r2SCAN+rVV10 gives V2Te (P4/nmm) a density of states within about 0.2 eV of the Fermi level of 0.836 states/eV per atom.